{"compound": "Ti17Si7", "space_group": "I422", "method": "r²SCAN", "remark": "the magnetic order is undecided", "maximum on-site magnetic moment [μ_B]": 0.40, "volume magnetization μ0M [T]": 0.05, "abs((N_↑ − N_↓)/(N_↑ + N_↓)) at EF [%]": 7, "magnetic energy difference ΔE = E_other − EFM (lowest-energy other order) [meV per magnetic atom]": -3}
{"compound": "CrZr15O7N17", "space_group": "P1", "method": "r²SCAN", "remark": "the magnetic order is undecided", "maximum on-site magnetic moment [μ_B]": 0.91, "volume magnetization μ0M [T]": 0.02, "magnetic energy difference ΔE = E_other − EFM (lowest-energy other order) [meV per magnetic atom]": 0.0}
{"compound": "ZnFe4Sc", "space_group": "P6_3mc", "method": "r²SCAN", "maximum on-site magnetic moment [μ_B]": 2.60, "volume magnetization μ0M [T]": 1.28, "abs((N_↑ − N_↓)/(N_↑ + N_↓)) at EF [%]": 51, "magnetic energy difference ΔE = E_other − EFM (lowest-energy other order) [meV per magnetic atom]": 8}
{"compound": "orthorhombic Fe3B", "space_group": "Pnma", "method": "r²SCAN", "maximum on-site magnetic moment [μ_B]": 2.67, "volume magnetization μ0M [T]": 2.10, "abs((N_↑ − N_↓)/(N_↑ + N_↓)) at EF [%]": 22, "magnetic energy difference ΔE = E_other − EFM (lowest-energy other order) [meV per magnetic atom]": 220, "expt.": "Fe3B (tetragonal, I-4): saturation magnetisation = 1.61 T (298 K)"}
{"compound": "SnNi2O4", "space_group": "Fd-3m", "method": "r2SCAN+U", "maximum on-site magnetic moment [μ_B]": 1.70, "volume magnetization μ0M [T]": 0.00, "magnetic energy difference ΔE = E_other − EFM (lowest-energy other order) [meV per magnetic atom]": -4}
{"compound": "HfGdRbO4", "space_group": "P-42_1m", "method": "r²SCAN", "remark": "the magnetic order is undecided", "maximum on-site magnetic moment [μ_B]": 6.82, "volume magnetization μ0M [T]": 0.00, "magnetic energy difference ΔE = E_other − EFM (lowest-energy other order) [meV per magnetic atom]": -1}
{"compound": "Bi2MnZr4", "space_group": "I4/mcm", "method": "r²SCAN", "maximum on-site magnetic moment [μ_B]": 2.65, "volume magnetization μ0M [T]": 0.00, "abs((N_↑ − N_↓)/(N_↑ + N_↓)) at EF [%]": 0.00, "magnetic energy difference ΔE = E_other − EFM (lowest-energy other order) [meV per magnetic atom]": -25}
{"compound": "Mn2ThU7N16", "space_group": "P4mm", "method": "r²SCAN", "maximum on-site magnetic moment [μ_B]": 2.41, "volume magnetization μ0M [T]": 0.00, "abs((N_↑ − N_↓)/(N_↑ + N_↓)) at EF [%]": 0.00, "magnetic energy difference ΔE = E_other − EFM (lowest-energy other order) [meV per magnetic atom]": -139}
{"compound": "NiTiSi", "space_group": "P-62m", "method": "r²SCAN", "remark": "the magnetic order is undecided", "maximum on-site magnetic moment [μ_B]": 0.07, "volume magnetization μ0M [T]": 0.05, "abs((N_↑ − N_↓)/(N_↑ + N_↓)) at EF [%]": 19, "magnetic energy difference ΔE = E_other − EFM (lowest-energy other order) [meV per magnetic atom]": 1}
{"compound": "beta-MnS", "space_group": "F-43m", "method": "HSE06", "maximum on-site magnetic moment [μ_B]": 4.30, "volume magnetization μ0M [T]": 0.00, "magnetic energy difference ΔE = E_other − EFM (lowest-energy other order) [meV per magnetic atom]": -120, "expt.": "ordered moment = 5 μB (β, zinc blende, for Mn)"}
{"compound": "Co3LiB2", "space_group": "P6/mmm", "method": "r²SCAN", "maximum on-site magnetic moment [μ_B]": 1.01, "volume magnetization μ0M [T]": 0.00, "abs((N_↑ − N_↓)/(N_↑ + N_↓)) at EF [%]": 0.00, "magnetic energy difference ΔE = E_other − EFM (lowest-energy other order) [meV per magnetic atom]": -49}
{"compound": "Co4AlB4", "space_group": "Immm", "method": "r²SCAN", "remark": "the magnetic order is undecided", "maximum on-site magnetic moment [μ_B]": 0.34, "volume magnetization μ0M [T]": 0.00, "abs((N_↑ − N_↓)/(N_↑ + N_↓)) at EF [%]": 0.00, "magnetic energy difference ΔE = E_other − EFM (lowest-energy other order) [meV per magnetic atom]": -2}
{"compound": "Ta2Ti2Cu3CaO12", "space_group": "Pn-3", "method": "r²SCAN", "remark": "the magnetic order is undecided", "maximum on-site magnetic moment [μ_B]": 0.30, "volume magnetization μ0M [T]": 0.05, "abs((N_↑ − N_↓)/(N_↑ + N_↓)) at EF [%]": 100, "magnetic energy difference ΔE = E_other − EFM (lowest-energy other order) [meV per magnetic atom]": 2}
{"compound": "Ti5Al3Bi", "space_group": "I4/mmm", "method": "r²SCAN", "maximum on-site magnetic moment [μ_B]": 0.94, "volume magnetization μ0M [T]": 0.00, "abs((N_↑ − N_↓)/(N_↑ + N_↓)) at EF [%]": 0.00, "magnetic energy difference ΔE = E_other − EFM (lowest-energy other order) [meV per magnetic atom]": -52}
{"compound": "GaFeBSe4", "space_group": "I-4", "method": "r²SCAN", "maximum on-site magnetic moment [μ_B]": 3.33, "volume magnetization μ0M [T]": 0.00, "magnetic energy difference ΔE = E_other − EFM (lowest-energy other order) [meV per magnetic atom]": -11}
{"compound": "CsRb3Mg2V2F12", "space_group": "P63/mmc", "method": "r2SCAN+U", "maximum on-site magnetic moment [μ_B]": 2.20, "volume magnetization μ0M [T]": 0.00, "magnetic energy difference ΔE = E_other − EFM (lowest-energy other order) [meV per magnetic atom]": -58}
{"compound": "Nb9Ta3Ga2Sc9CoO48", "space_group": "P1", "method": "r²SCAN", "remark": "the magnetic order is undecided", "maximum on-site magnetic moment [μ_B]": 2.90, "volume magnetization μ0M [T]": 0.06, "magnetic energy difference ΔE = E_other − EFM (lowest-energy other order) [meV per magnetic atom]": 0.0}
{"compound": "V7Lu3SbSiO24", "space_group": "P1", "method": "HSE06", "remark": "the magnetic order is undecided", "maximum on-site magnetic moment [μ_B]": 0.75, "volume magnetization μ0M [T]": 0.14, "magnetic energy difference ΔE = E_other − EFM (lowest-energy other order) [meV per magnetic atom]": 0.0}
{"compound": "GaRh2Fe3", "space_group": "P4/mmm", "method": "r²SCAN", "maximum on-site magnetic moment [μ_B]": 3.17, "volume magnetization μ0M [T]": 1.46, "abs((N_↑ − N_↓)/(N_↑ + N_↓)) at EF [%]": 43, "magnetic energy difference ΔE = E_other − EFM (lowest-energy other order) [meV per magnetic atom]": 30}
{"compound": "FeB4O7", "space_group": "Fdd2", "method": "r2SCAN+U", "remark": "the magnetic order is undecided", "maximum on-site magnetic moment [μ_B]": 3.47, "volume magnetization μ0M [T]": 0.50}
{"compound": "Ru2Ti3Ba6CsO18", "space_group": "P-3m1", "method": "r2SCAN+rVV10", "maximum on-site magnetic moment [μ_B]": 1.12, "volume magnetization μ0M [T]": 0.00, "abs((N_↑ − N_↓)/(N_↑ + N_↓)) at EF [%]": 0.00, "magnetic energy difference ΔE = E_other − EFM (lowest-energy other order) [meV per magnetic atom]": -6}
{"compound": "NbSnS3", "space_group": "P-1", "method": "r2SCAN+rVV10", "maximum on-site magnetic moment [μ_B]": 0.37, "volume magnetization μ0M [T]": 0.00, "abs((N_↑ − N_↓)/(N_↑ + N_↓)) at EF [%]": 0.00, "magnetic energy difference ΔE = E_other − EFM (lowest-energy other order) [meV per magnetic atom]": -16}
{"compound": "CoTi2Si2", "space_group": "C2/m", "method": "r²SCAN", "maximum on-site magnetic moment [μ_B]": 0.70, "volume magnetization μ0M [T]": 0.00, "abs((N_↑ − N_↓)/(N_↑ + N_↓)) at EF [%]": 0.00, "magnetic energy difference ΔE = E_other − EFM (lowest-energy other order) [meV per magnetic atom]": -14}
{"compound": "Mg4CuO5", "space_group": "C2/m", "method": "r2SCAN+U", "maximum on-site magnetic moment [μ_B]": 0.65, "volume magnetization μ0M [T]": 0.00, "magnetic energy difference ΔE = E_other − EFM (lowest-energy other order) [meV per magnetic atom]": -80}